DFT results

compound  space group  method  shear modulus G [GPa]  tensile modulus [GPa]
BaSrZr2O6  Cmmm  r2SCAN  96  239
ordered W0.625Mo0.375  P4/mmm  r2SCAN+rVV10  151  390